First-principles data

[DFT (LDA)] heazlewoodite (Ni3S2): near-Fermi-level density of states (DOS, window half-width ≈ 0.2 eV) = 0.361 states/eV per atom
[PET-OMAD-S+D3(BJ) (machine-learned potential)] ZnSiN2 (space group R3m): C44 = 74.00 GPa
[DFT-PBEsol] Cd5SSe2Te2 (space group R3m) (remark: without LO-TO splitting): maximum zone-center phonon frequency (no LO-TO splitting) = 267 cm-1
[DFT-PBE] In2GaNAs2 (space group P3m1): volume = 23 Å3/atom
[RPBE] TiSi3O8 (space group I-42d), ordered variant in I-4 (remark: doubtful: it includes the strain energy of another functional's geometry): enthalpy of formation = -2.6 eV/atom
[r²SCAN+rVV10] W3MoTe8 (space group P-6m2): arithmetic mean of the Voigt and Reuss shear moduli = 31.72 GPa, Young's modulus (Voigt–Reuss–Hill average) = 75.32 GPa, C11 = 136.7 GPa, C12 = 28.51 GPa, C13 = 11.19 GPa
[vdW-DF2] ZrNbCSi (space group R3m): near-Fermi-level density of states (DOS, window half-width ≈ 0.2 eV) = 0.672 states/eV per atom, Fermi velocity averaged over the Fermi surface = 3.572 10⁵ m/s
[GW (G0W0 from PBE)] PbF2 (space group Fm-3m), +4.5% shear strain between [110] and [001]: calculated minimum direct band gap = 6.506 eV; vs measured: unstrained PbF2 (cubic, Fm-3m): band gap = 5.0 eV
[DFT-PBE] LaYTa2O8 (space group P2): reciprocal of the direction-averaged inverse hole effective mass = 2.323 m_e
[DFT-PBE] alpha-alane (AlH3), (0001) plane strained biaxially by -2.4%, remaining dimensions unchanged: average of the two in-plane principal stresses (tension taken as positive) = -1.484 GPa
[PET-OMat-S (machine-learned potential)] CrMoN2 (space group P-3m1): lowest q = 0 optical phonon frequency ν_opt (minus sign if imaginary) = -43.97 cm-1
[DFT-HSE06] CaMgZn4As4 (space group P2/m), +1.5% shear strain between [100] and [010]: calculated minimum direct band gap = 0.917 eV
[DFT-PBEsol] Ag2InGaSe4 (space group I-4): compression modulus = 57 GPa
[DFT (LDA)] YCuTe2 (space group P3m1), (10-10) plane strained biaxially by +2.4%, remaining dimensions unchanged: E_strain = 13.08 meV atom⁻¹, average of the two in-plane principal stresses (tension taken as positive) = 3.125 GPa
[DFT-PBE] Ca3ZnO4 (space group Imm2): electron effective mass m* = 0.36 m_e
[DFT-r2SCAN] Ti2Ru3Al3 (space group P-4m2), (100) plane strained biaxially by +1.6%, remaining dimensions unchanged: near-Fermi-level density of states (DOS, window half-width ≈ 0.2 eV) = 0.466 states/eV per atom